Computed values

[DFT (LDA)] CaSb2F12, neutral F vacancy (site 1 of 6) in a sheet, 30-atom cell: total magnetic moment per cell = 1 μB, largest single-site spin moment (m_max) = 0.577 μB
[DFT-HSE06] UCuAs2 (100) in #129, 7.8 Å thick film: net spin moment = 0.50 μ_B/atom
[HISS] GeAsSe in #12, free-standing 2D crystal, number of layers: 2: theoretical smallest valence-to-conduction band gap at the same k-point = 1.750 eV
[DFT-PBEsol] CuHg2InS4 in #31, nickel on the copper site, 1 out of 4: theoretical HOMO-LUMO gap = 0.000 eV
[PET-OMat-S (machine-learned potential)] Ca2NH in #227: ΔHf = -0.83 eV/atom
[HISS] Ir7Cu in #225, neutral vacant copper site, supercell of 32 atoms: density of states within about 0.4 eV of the Fermi energy = 0.706 states/eV per atom
[DFT (LDA)] Ni3B (100) in #63, 5.4 Å thick film (remark: doubtful: it includes the strain energy of another functional's geometry): surface energy γ = 3.20 J/m²
[DFT-PBEsol] ordered In0.8Ga0.2As in #8, neutral vacant indium site (site 4 of 4), 30-atom supercell, elemental reference states (remark: doubtful): E_form = 3.13 eV
[PET-OMat-S (machine-learned potential)] Ir3Co2 in #166: incompressibility = 244 GPa
[DFT-PBEsol] NiCuZnAl in #99: density of states within about 0.2 eV of the Fermi energy = 0.339 states/eV per atom, average band velocity magnitude at EF = 8.080 10⁵ m/s, GH = 53.54 GPa, Young's modulus E in the Hill approximation = 143.7 GPa, elastic tensor component C11 = 175.5 GPa, elastic tensor component C12 = 143.2 GPa
[optB86b-vdW] TaMoSi in Pnma (remark: doubtful: it includes the strain energy of another functional's geometry): ΔHf = -0.44 eV/atom
[DFT-r2SCAN] SrZrO3 in Pnma, Hf substituting for Sr, 1 in 8: cell parameter a = 5.847 Å, lattice parameter b = 8.155 Å, lattice parameter c = 5.731 Å, doped-site bond distance d_avg, averaged over the 8 nearest neighbours = 2.398 Å, change in average atomic volume = -1.602 %
[optB86b-vdW] Y2NiAl4Si2 in I4/mmm: density of states within about 0.4 eV of the Fermi energy = 0.332 states/eV per atom
[DFT-HSE06] ordered In0.5Ga0.5P in #166, neutral vacant indium site, supercell of 32 atoms: theoretical HOMO-LUMO gap = 0.000 eV
[DFT-PBEsol] ordered Fe3Al0.75Ga0.25 in #44: density of states within about 0.4 eV of the Fermi energy = 0.878 states/eV per atom, degree of spin polarisation around EF = -10.62 %, largest single-site spin moment (m_max) = 2.150 μB, formation energy referenced to the P63/mmc phases of Fe3Ga and Fe3Al = 1.044 meV per atom
[r²SCAN+SOC] Ag4Zn2Al in #65, indium on the aluminum site, 1 out of 4: substitutional energy = 0.25 eV
[MACE-MPA-0 (machine-learned potential)] CsRb2TcO4 in #121: incompressibility = 23 GPa
[PET-OMat-S (machine-learned potential)] Pb4SSe3 in Pmm2, neutral Cu interstitial, 32-atom cell, from the pure elements (remark: doubtful: it includes the strain energy of another functional's geometry): E_form = 1.05 eV
[DFT-HSE06] WIr3 (111) in #221, 6.7 Å thick film: work function Φ = 5.42 eV
[DFT-HSE06] TaSn, (001)-oriented slab, thickness: approx. 11 Å: density of states within about 0.2 eV of the Fermi energy = 0.335 states/eV per atom
[rev-vdW-DF2] Sn3Sb6Te7Se5 in #1: ΔHf = -0.23 eV/atom
[HSE06+BSE] TaPO5 in #129: Eb^exc of the direct-exciton ground state = 1.485 eV, lowest dipole-allowed exciton energy = 4.983 eV, n(589 nm) with excitonic effects = 1.989
[r²SCAN+rVV10] Mg2NiBr6 in #12, free-standing 2D crystal, layer count 1: valence band maximum below the vacuum level = 7.03 eV
[DFT-PBEsol] Ba2SrIn2As4 (010) in #12, 8.7 Å thick film: average nearest-neighbour interatomic distance = 2.794 Å, film thickness t from the outermost nuclear positions = 7.483 Å, minimum interatomic distance = 2.360 Å
[DFT-HSE06] Y4PdAg2Ga (10-10) in #166, 7.2 Å thick film: density of states within about 0.2 eV of the Fermi energy = 0.527 states/eV per atom
[BLYP] NbWSi3C5 in #156, vanadium on the niobium site, 1 out of 4: density of states within about 0.4 eV of the Fermi energy = 0.323 states/eV per atom
[DFT-r2SCAN] IrPTe in Pmn21, (010) surface, 14.7 Å film: average nearest-neighbour interatomic distance = 2.425 Å, film thickness t from the outermost nuclear positions = 14.39 Å, minimum interatomic distance = 2.293 Å
[rMS-RPBEl] low cristobalite (SiO2): theoretical largest Eg near the Fermi energy = 6.408 eV, theoretical HOMO-LUMO gap = 6.408 eV [experiment: SiO2 (hexagonal, P3121): band gap = 8.9 eV (direct)]
[HSEsol] Y3CBi (10-10) in #194, 5.8 Å thick film (remark: doubtful: it includes the strain energy of another functional's geometry): surface energy γ = 0.60 J/m²
[HISS] ordered Cd0.6Zn0.4Se0.4Te0.6 in #44: theoretical energy band gap = 1.79 eV
[DFT-r2SCAN] ordered Mg0.2Hg0.4Zn0.4Se in #119: cell parameter a = 4.176 Å, lattice parameter c = 29.81 Å
[DFT-HSE06] orthorhombic LaFeO3, zirconium on the lanthanum site, 1 out of 8 (remark: doubtful: the cell isn't fully relaxed): density of states within about 0.4 eV of the Fermi energy = 0.056 states/eV per atom, degree of spin polarisation around EF = -100 %, total magnetic moment per cell = 39 μB, largest single-site spin moment (m_max) = 4.162 μB